LaIrSi2 (Cmcm) by PBEsol → lowest Γ-point phonon frequency excluding acoustic modes (imaginary reported as negative) 82.25 cm-1
C8H6F3NO (No. 2), at a pressure of 4.5 GPa by rVV10 → lowest Γ-point phonon frequency excluding acoustic modes (imaginary reported as negative) 66.50 cm-1
L10 NiFe, +2.25% [110] uniaxial strain by LDA → lowest Γ-point phonon frequency excluding acoustic modes (imaginary reported as negative) 204.7 cm-1
C28H18N2O2 (No. 14) by r2SCAN+D3(BJ) → lowest Γ-point phonon frequency excluding acoustic modes (imaginary reported as negative) 23.71 cm-1
ordered Pt2AuSe1.5S1.5 (No. 156) by MACE-MPA-0 (machine-learned potential) → lowest Γ-point phonon frequency excluding acoustic modes (imaginary reported as negative) 61.44 cm-1
Ti2CoCuAl4 (No. 166) by EAM (force field) → lowest Γ-point phonon frequency excluding acoustic modes (imaginary reported as negative) 41.41 cm-1
TaWNbC3 (No. 156) by MACE-MPA-0 (machine-learned potential) → lowest Γ-point phonon frequency excluding acoustic modes (imaginary reported as negative) -28.35 cm-1
1T-tin diselenide (No. 164) by r2SCAN+D3(BJ) → lowest Γ-point phonon frequency excluding acoustic modes (imaginary reported as negative) 123.0 cm-1
Pb4H6Cl10Si4 (P-1), at 4.5 GPa by r2SCAN+D3(BJ) → lowest Γ-point phonon frequency excluding acoustic modes (imaginary reported as negative) 27.30 cm-1
Fe2Co2Si (No. 166) by LDA → lowest Γ-point phonon frequency excluding acoustic modes (imaginary reported as negative) 225.0 cm-1
Hg2MgTe3 (No. 139) by PBEsol → lowest Γ-point phonon frequency excluding acoustic modes (imaginary reported as negative) 22.56 cm-1
Ag2ZnSiSeTe3 (No. 8) by PBEsol → lowest Γ-point phonon frequency excluding acoustic modes (imaginary reported as negative) 36.18 cm-1